Calculated properties

BeCdSn2As4 (I-4) / r2SCAN + spin-orbit coupling (remark: The undoped crystal's own electrons and holes change the coefficient by 10 μV/K or more up to 10¹⁸ per cm³ at 600 K and up to 10¹⁹ at 900 K, and the second set's often at heavier doping and lower temperature too. Those values, of which some even have their sign reversed, hang on the gap, and on giving electrons and holes the same relaxation time. r2SCAN usually makes a gap too narrow. HSE06 gives these bands a gap of 0.77 eV) / conductivity-to-relaxation-time ratio (undoped, a direction, 300 K) 0.00024 ×10¹⁸ per Ω m s / conductivity-to-relaxation-time ratio (undoped, a direction, 600 K) 0.043 ×10¹⁸ per Ω m s / conductivity-to-relaxation-time ratio (undoped, a direction, 900 K) 0.35 ×10¹⁸ per Ω m s / intrinsic σ/τ along c at room temperature 0.00015 ×10¹⁸ per Ω m s / intrinsic σ/τ along c at 600 K 0.028 ×10¹⁸ per Ω m s / intrinsic σ/τ along c at 900 K 0.22 ×10¹⁸ per Ω m s
ZrRhBi (F-43m, #216), T = 300 K / r2SCAN meta-GGA / median MFP of heat-carrying phonons 88 nm / median group velocity of heat-carrying phonons 2.3 km s⁻¹ / thermal-conductivity-weighted median phonon lifetime 34 ps
MgIn2GeN4 (I-42m, #121), N 1s core level / HSE06 hybrid DFT / binding energy below the valence band edge 394.24 eV
Ba2BiVO6 (Cmc21, #36) / r2SCAN meta-GGA (remark: signs depend on the cell's orientation) / clamped-ion electro-optic coefficient r13 0.53 pm/V / clamped-ion electro-optic coefficient r42 0.24 pm/V / clamped-ion electro-optic coefficient r23 0.29 pm/V / clamped-ion electro-optic coefficient r51 0.46 pm/V / clamped-ion electro-optic coefficient r33 -0.53 pm/V
KErS2 (R-3m, #166), T = 600 K / r2SCAN+rVV10 / intragrain lattice thermal conductivity along a for a grain size of 100 nm 2.5 W/m-K / grain-interior phonon thermal conductivity parallel to b at 100 nm grain size 2.5 W/m-K / grain-interior phonon thermal conductivity parallel to c at 100 nm grain size 1.0 W/m-K
La3NiAlS7 (P63), at 300 K / r2SCAN meta-GGA / wavenumber below which modes carry 50% of the heat in a polycrystal with 100 nm grains 44 cm^-1 / wavenumber below which modes carry 90% of the heat in a polycrystal with 100 nm grains 111 cm^-1
stannite Cu2ZnGeSe4 (I-42m), electrons / r2SCAN + spin-orbit coupling (remark: The undoped crystal's own electrons and holes change the coefficient by 10 μV/K or more up to 10¹⁸ per cm³ at 300 K, up to 10¹⁹ at 600 K and up to 10²⁰ at 900 K, and the second set's often at heavier doping and lower temperature too. Those values hang on the gap, and on giving electrons and holes the same relaxation time. r2SCAN usually makes a gap too narrow. HSE06 gives these bands a gap of 0.73 eV) / S at carrier concentration 1e+18 cm⁻³ and T = 600 K -107 μV/K / S at carrier concentration 1e+19 cm⁻³ and T = 600 K -160 μV/K / S at carrier concentration 1e+20 cm⁻³ and T = 600 K -117 μV/K
Ca2CdAs2 (Cmc21, #36), holes / HSE06 + spin-orbit coupling / S at carrier concentration 1e+18 cm⁻³ and T = 300 K 431 μV/K / S at carrier concentration 1e+19 cm⁻³ and T = 300 K 246 μV/K / S at carrier concentration 1e+20 cm⁻³ and T = 300 K 99 μV/K / S at carrier concentration 1e+21 cm⁻³ and T = 300 K 41 μV/K
CdSnAsP (R3m, #160), T = 300 K / r2SCAN+rVV10 (remark: metallic, and in good metals electrons carry most of the heat; the lattice part leaves out scattering by electrons, so may be too high) / intragrain lattice thermal conductivity along a for a grain size of 100 nm 5.3 W/m-K / grain-interior phonon thermal conductivity parallel to b at 100 nm grain size 5.3 W/m-K / grain-interior phonon thermal conductivity parallel to c at 100 nm grain size 2.8 W/m-K
BaSrGeO4 (P212121, #19) / r2SCAN meta-GGA / distance to the convex hull 0.0 meV per atom / atomisation energy per atom 5.47 eV atom⁻¹ / crystal density 5.47 g/cm³
La3ONSe2 (C2/m), at 300 K / r2SCAN meta-GGA / median MFP of heat-carrying phonons 22 nm / median group velocity of heat-carrying phonons 2.1 km s⁻¹ / thermal-conductivity-weighted median phonon lifetime 9.9 ps
Ca3Rh(CN)3 (P63/m, #176), conduction-band electrons / HSE06 + spin-orbit coupling / S at carrier concentration 1e+18 cm⁻³ and T = 300 K -467 μV/K / S at carrier concentration 1e+19 cm⁻³ and T = 300 K -272 μV/K / S at carrier concentration 1e+20 cm⁻³ and T = 300 K -105 μV/K / S at carrier concentration 1e+21 cm⁻³ and T = 300 K -25 μV/K
CaNiCu (Imma, #74) / r2SCAN meta-GGA / Tc with μ* = 0.10 0.00 K / Tc with μ* = 0.16 0.00 K
Mg3B7O13Br (F-43c) / r2SCAN meta-GGA / shortest B–O bond length 1.43 Å / shortest Mg–O bond length 2.03 Å / shortest Mg–Br bond length 3.02 Å
Na2ReO3 (P63/mcm, #193), T = 600 K / r2SCAN meta-GGA / percentage ratio of third-order to harmonic forces under classical thermal sampling 23 / percentage contribution of four-phonon processes to the scattering of heat-carrying phonons 22 / coherence contribution to lattice thermal conductivity in percent 20
CuMnTeS (R3m, #160), T = 300 K / r2SCAN meta-GGA (remark: metallic, and in good metals electrons carry most of the heat; the lattice part leaves out scattering by electrons, so may be too high) / intragrain lattice thermal conductivity along a for a grain size of 100 nm 3.5 W/m-K / grain-interior phonon thermal conductivity parallel to b at 100 nm grain size 3.5 W/m-K / grain-interior phonon thermal conductivity parallel to c at 100 nm grain size 2.8 W/m-K
ZnMoF6 (R-3) / r2SCAN+U and HSE06 / ε(0) 6.9
hexagonal La2O2S, conduction-band electrons / r2SCAN + spin-orbit coupling / peak thermoelectric power factor per relaxation time at room temperature 17 ×10¹⁰ W/(m K² s) / peak thermoelectric power factor per relaxation time at 600 K 39 ×10¹⁰ W/(m K² s) / peak thermoelectric power factor per relaxation time at 900 K 53 ×10¹⁰ W/(m K² s)
rutile FeF2 (P42/mnm, #136) / r2SCAN+U and HSE06 / wavenumber of the most intense infrared band 415 cm^-1 / absolute infrared intensity of the most intense band 356 km/mol / total integrated IR intensity 724 km/mol / highest LO frequency of the IR-active modes 540 cm^-1
Ba4Sn3O10 (I4/mmm, #139), T = 600 K / r2SCAN meta-GGA / κ_lat 2.7 W/m-K / isotope-pure lattice thermal conductivity (LTC) 2.7 W/m-K / lattice thermal conductivity of a polycrystal with 100 nm grains 2.3 W/m-K / thermal diffusivity due to phonons 1.0 mm²/s / volumetric specific heat at constant volume 2.61 MJ/(m³ K) / Cv-weighted anharmonic phonon linewidth as % of frequency 5.2
La3BiO7 (Cmcm, #63), conduction-band electrons / HSE06 + spin-orbit coupling / S at carrier concentration 1e+18 cm⁻³ and T = 300 K -443 μV/K / S at carrier concentration 1e+19 cm⁻³ and T = 300 K -250 μV/K / S at carrier concentration 1e+20 cm⁻³ and T = 300 K -92 μV/K / S at carrier concentration 1e+21 cm⁻³ and T = 300 K -24 μV/K
MgMo2O7 (P21/c) / r2SCAN meta-GGA / O rms displacement from equilibrium along a, ⟨u_a²⟩^(1/2), at 298 K 0.137 Å / r.m.s. amplitude of vibration of oxygen parallel to the b axis at 298 K 0.144 Å / root-mean-square displacement of oxygen along the c axis at 298 K 0.145 Å
Mg3MoN4 (C2/m, #12) / r2SCAN meta-GGA / ε(0) 12.1
LBO (LiB3O5) / r2SCAN meta-GGA / second-order elastic constant C11 114 GPa / second-order elastic constant C12 41.8 GPa / second-order elastic constant C13 75.8 GPa / second-order elastic constant C22 192 GPa / second-order elastic constant C23 74.3 GPa / second-order elastic constant C33 122 GPa